crystal; symmetry; case; method; E_f [eV]
Sr6ZrO8 (strontium zirconium oxide); Fm-3m; neutral vacant O site (Va_O), O-rich; r²SCAN; 6.82